Crystal  Case  Theory  Remark  ΔE vs. Pca2_1 [meV per formula unit]
tetragonal (P42/nmc) ZrO2 with Sc on 12.5% of the cation sites and F on 6.25% of the anion sites  stress-free, one quasi-random Zr28Sc4O60F4 cell  r²SCAN  the same calculation in r2SCAN+rVV10 missed its lab check; the tetragonal cell has distorted in this method  34.5